First-principles data

compound	space group	case	method	remark	result
pristine In0.5Ga0.5As (110) facet	-	Cl atom (bonded to Hf, and to Ga of the surface) of intact adsorbed HfCl4, adsorption density 0.69 nm⁻²	HSE06 ΔSCF on r2SCAN+rVV10 geometries	not checked against measurements; the alloy is an ordered stand-in	Cl 2p3/2 XPS chemical shift referenced to the Cl atom bonded to Hf in the free HfCl4 molecule -2.37 eV
V_As–Cl complex near the interface of Al2O3 with As-terminated In0.5Ga0.5As(001)	-	depth 1.1 Å in the In0.5Ga0.5As, upper As-terminated (001) face against Al2O3, interface 1	DFT-HSE06	one site in one model; not checked against measurements	ΔE_rxn for passivation at E_F = (E_C + E_V)/2 of In0.5Ga0.5As (molecular Cl2 reservoir, negative = exothermic) -2.54 eV; energy of passivation by HCl with release of 1/2 H2 (exothermic if negative), Fermi level at mid-gap of In0.5Ga0.5As -1.56 eV
amorphous In-Ga-Zn oxide (In:Ga:Zn = 1:3:2)	-	O atom (bonded to 1 Ga and 2 Zn; to 1 Ga and 3 Zn without the defect; 3.72 Å from the defect) at interstitial H (charge -1; as H on metal; nearest metals Ga at 1.6 Å, Zn at 2.3 Å, Zn at 2.4 Å, Ga at 2.7 Å and Zn at 3.1 Å)	HSE06 on r2SCAN geometries	such values missed their lab check; a learned potential made the glass; usually not the lowest form at this charge	¹⁷O C_Q 3.95 MHz
BN	F-43m, #216	Ni interstitial defect (Ni_i), in the most stable geometry along its diffusion pathway	DFT-HSE06	not checked against measurements	lowest principal elastic dipole moment at charge 0 (positive sign: defect expands the lattice) 22.8 eV; median of the three elastic dipole tensor eigenvalues for the defect with charge 0 (positive when the crystal tends to expand) 45.9 eV; largest principal value of the elastic dipole tensor in charge state 0 (positive for lattice expansion) 45.9 eV
cyclo[CH2CH2CHCHCH2CHCHCH]* → cyclo[CH2CH2CHCHCHCHCHCH]* + H* step on η2-CuAl(001) (Al/Cu termination, axes b < c < a)	-	-	optB88-vdW//rev-vdW-DF2	the same calculation in rev-vdW-DF2 missed its lab check	forward barrier E_a,fwd, referenced to the adsorbed reactant 0.97 eV
monoclinic HfO2	P21/c, #14	C replacing O complexed with S replacing O (C_O–S_O), most stable geometry for each charge state	DFT-HSE06	its two charges lie on unlike sites or axes; not checked against measurements	(0/2-) defect level above the top of the valence band 3.84 eV; pressure derivative of the (0/-2) level position above the valence-band maximum 16 meV/GPa; shift per unit pressure of the (0/-2) trap depth measured from the conduction band edge, E_C − E_T -15 meV/GPa
shorted capacitor with O-ended RuO2(100) electrodes on both sides of monoclinic (P21/c) HfO2 (001)	-	8 cation planes thick, clamped to the polar phase's lattice, twofold axis a along the polar phase's long axis, rutile RuO2 strained to fit the film, single domain	LDA on r2SCAN+rVV10 geometries	not checked against measurements; an electrode reconstructed; an interface reacted	magnitude of the out-of-plane electric field in the film 0.0 MV/cm
the reactant complex of the gas-phase protolysis SnCl2 + CH3C(O)OH → Sn(CH3C(O)O)Cl + HCl	-	singlet	ωB97M-V//ωB97X-D3(BJ)	not checked against measurements	enthalpy relative to the separated reactants at 298 K -91.1 kJ mol⁻¹
gaseous NbCl4(NHtBu)	-	name: (tert-butylamido)tetrachloroniobium	binary-encounter-Bethe (BEB) theory on G0W0 levels//ωB97X-D3(BJ)	not checked against measurements	electron-impact ionisation rate coefficient for Maxwellian electrons at kT = 2 eV 6.3e-16 m³/s; electron-impact ionisation rate coefficient for Maxwellian electrons at kT = 3 eV 5.9e-15 m³/s; electron-impact ionisation rate coefficient for Maxwellian electrons at kT = 5 eV 4.2e-14 m³/s; electron-impact ionisation rate coefficient for Maxwellian electrons at kT = 10 eV 2.2e-13 m³/s
amorphous phase of In-Ga-Zn-O with 4:2:3 cation stoichiometry	-	O atom (bonded to 1 In, 1 Ga and 1 Zn; 2.85 Å from the defect) at an O vacancy (charge 0; the missing O was bonded to 1 In, 1 Ga and 2 Zn; nearest metals Ga at 1.5 Å, Zn at 1.7 Å, Zn at 2.1 Å, In at 2.4 Å and Zn at 3.4 Å)	DFT-r2SCAN	not checked against measurements; a learned potential made the glass; with the core hole its sign may differ	initial-state contribution to the O 1s binding energy shift from the average over O atoms in the defect-free film 0.07 eV; O 1s binding energy shift in the initial-state approximation, relative to the same atom without the defect -0.20 eV
product complex for the gas-phase abstraction reaction Hf(CH3O)4 + O → Hf(CH3O)3(HCHO) + OH	-	total spin 1	r2SCAN-D4//ωB97X-D3(BJ)	not checked against measurements	enthalpy relative to the separated reactants at 298 K -146.5 kJ mol⁻¹
gaseous Si(vinyl)Cl2	-	name: dichloro(vinyl)silicon	binary-encounter-Bethe (BEB) theory on G0W0 levels//ωB97X-D3(BJ)	not checked against measurements	total EI cross section (10 eV) 0.173 Å²; total EI cross section (12 eV) 0.535 Å²; total EI cross section (15 eV) 2.39 Å²; total EI cross section (20 eV) 5.99 Å²; total EI cross section (30 eV) 10.9 Å²; total EI cross section (50 eV) 14.6 Å²
hydroxylated hexagonal La2O3(0001), with 10.0 OH per nm²	-	band of the O-H stretch of weakly hydrogen-bonded OH bonded to three La (one mode per cell) at the reacting site after the step O-H* + SiMe3(NMe2) → O-SiMe3* + HNMe2, 1.2 nm² cell	DFT-PBEsol	not checked against measurements; one of several forms of this termination; the product may have lower forms; rough, from few k-points	IR band intensity per simulation cell (sum over both field directions parallel to the surface) 25 km/mol
C	Fd-3m	O on C's site next to Sn on C's site, charge +1, spin 1/2, about Cs symmetry, nucleus: C with 4 C at 1.51 to 1.56 Å, 1.51 Å from the atom with the most spin	r2SCAN on HSE06 geometries	in a test radical the isotropic part was over 25% off the all-electron value	carbon-13 contact hyperfine coupling -19.2 MHz; dipolar ¹³C hyperfine coupling constant T (A∥ = a_iso + 2T) -0.64 MHz
ScSi(010) slab with one Zr atom substituted at the Si site 0.4 Å below its Sc-terminated surface	-	in the c < a < b setting	RPBE on rescaled rev-vdW-DF2 geometries	the same calculation in rev-vdW-DF2 missed its lab check on pure metals; not fully relaxed	energy to replace one silicon atom with zirconium using the elemental solids as reservoirs 2.90 eV
H loss from SiH2I2* to give SiHI2* and H* on the Si-terminated (110) facet of Mo3Si already carrying 7.4 Br adatoms per nm²	-	1.35 nm² surface supercell	harmonic transition-state theory on rev-vdW-DF2	this method missed its lab check on clean surfaces' barriers; the layer rearranges into a higher form than its reference, and a lower one may exist; only an estimate, as no saddle converged	log10(k_f/s⁻¹) at 200 °C 3.9; log10(k_f/s⁻¹) at 300 °C 5.4; log10(k_f/s⁻¹) at 400 °C 6.5
amorphous GaZnO_x (Ga/Zn = 1/2)	-	Zn atom (neighbours O at 1.90, 1.96 and 2.00 Å; H at 1.67 Å; nearest metal Zn at 3.01 Å; 1.67 Å from the defect) at interstitial H (charge -1; as H on metal; nearest metals Zn at 1.7 Å, Zn at 1.8 Å, Zn at 2.7 Å, Zn at 3.0 Å and Zn at 3.3 Å)	DFT-r2SCAN	such values missed their lab check; a learned potential made the glass; usually not the lowest form at this charge; includes a lasting rearrangement of the glass	⁶⁷Zn C_Q -10.5 MHz; electric field gradient asymmetry parameter 0.81
NbN	P-6m2	Ti migration by the vacancy mechanism, on Nb's site, paired with a vacancy of Nb	DFT-r2SCAN	-	net Bader charge of the Ti atom in the transition state 1.62 e; Ti magnetic moment at the saddle point 0 μ_B; defect relaxation volume in the saddle-point configuration -4.4 Å³; minimum Ti-N distance at the transition state 2.20 angstrom
[Te(C6H4O2)(OH)2(H2O)] dissolved in water	-	square pyramidal, singlet, ligand bound by 2 phenolic O; ligand, in any protonation state: catecholate	B3LYP-D4/C-PCM with 12 explicit outer waters	-	mean Te–OAr bond length 2.087 angstrom; mean Te–O(hydroxido) bond length 2.006 angstrom; average tellurium–water bond length 2.681 angstrom; number of solute–H···OH₂ hydrogen bonds to the outer waters 4; number of H-bonds accepted by the solute from the outer waters 4
mono-Br-terminated Ge(100)-(2×1) (one Br bonded to each dimer atom)	-	etch step (*Ge)2GeBr2 + Br(g) → (*Ge)GeBr3 + *Ge• (Br• breaking the Ge-Ge back bond; once the site has reacted with 1 Br2), surface unit cell of 1.28 nm²	rev-vdW-DF2//r2SCAN+rVV10	not checked against measurements; includes the strain of a crowded layer; one ligand starts as a bridge to another atom; other bonds change too; without the halogen atom's spin-orbit coupling	ΔE_rxn (separated reactants → product, most favourable site found) -1.40 eV
gaseous BF(OH2)	-	name: aquafluoroboron	binary-encounter-Bethe (BEB) theory on G0W0 levels//ωB97X-D3(BJ)	not checked against measurements	total EI cross section (12 eV) 0.159 Å²; total EI cross section (15 eV) 0.612 Å²; total EI cross section (20 eV) 1.55 Å²; total EI cross section (30 eV) 3.25 Å²; total EI cross section (50 eV) 4.86 Å²; total EI cross section (70 eV) 5.39 Å²
amorphous SnO2	-	reaction Sn-O + H2O → Sn-OH + H-O of one molecule with one Sn-O bond, at one 1.97 Å bond picked for a low product, with the attacked Sn bonded to 5 O, and the leaving O to 2 Sn at an angle of 142° to the bond	r2SCAN+rVV10	this method missed its lab check on reaction energies; a learned potential made the glass; other bonds change too; the search is unsure in glasses with a metal; the attacked bond doesn't fully break	reaction energy relative to the gas-phase molecule and the pristine glass (negative = exothermic) -1.64 eV
O vacancy near the interface of SiO2 on relaxed Si0.5Ge0.5(001)	-	in a-SiO2, 3.1 Å from interface 1, site bonded to 2 Si, E_F at the Si0.5Ge0.5 VBM, referenced to molecular O2	DFT-HSE06	one site in one model; not checked against measurements	ΔH_f (q = +1) 8.18 eV; ΔH_f (q = 0) 5.57 eV
Al	Fm-3m, #225	randomly distributed substitutional Ru on Al sites, c = 12.0/100 per lattice site, no phonons, direction-averaged	PBEsol + Kubo-Greenwood	-	ρ_res 69.5 μΩ-cm; ratio of residual resistivity ρ_0 to defect content 5.8 μΩ cm per % of sites